DFT results

compound  symmetry  functional  result
trigonal (SOF3)(BF4)  P3m1, no. 156  HSE06+D3  calculated lowest direct bandgap 7.00 eV; volumetric mass density 1.67 g/cm3; energy relative to competing phases 125 meV per atom
CaPbSnTe3  I4mm  HSE06  calculated lowest direct bandgap 1.05 eV
trigonal SrZnGaSi5As2  P-3m1, no. 164  HSE06  calculated lowest direct bandgap 1.31 eV
tetragonal Rb2BaSnTe4  I-42m, no. 121  HSE06  calculated lowest direct bandgap 1.77 eV; calculated band gap including spin-orbit coupling 1.56 eV